formula  case  method  remark  result
a free-standing (112) film of 8 cation layers cut from tetragonal (P42/nmc) ZrO2  indexed on a 3.6 × 3.6 × 5.2 Å cell, with 3 × (O added as a peroxide) on each face per 37 Å² cell  one-shot HSE06 on r²SCAN+rVV10 orbitals and geometries  not checked against measurements; the bare film is only metastable  surface peroxide formation energy E_f per extra O atom (bare slab reference, O2 reservoir, negative if favorable) 0.489 eV; ΔIP vs. bare film (bulk VBM reference, mean of both surfaces) 1.62 eV
unsupported (101) nanosheet comprising 8 cationic layers of orthorhombic Pca21-HfO2  polar axis [001], Cl-substituted surfaces, 1 O per 36 Å² on each face exchanged for 2 Cl apiece  PBEsol on r²SCAN+rVV10 geometries  not checked against measurements; includes the effect of the field from its faces' net charge; the bare film is only metastable; it may have no barrier to the lower form; only metastable  substitution energy per O replaced with 2 Cl, relative to the clean slab, with HCl as reactant and H2O as by-product (negative if exothermic) -2.508 eV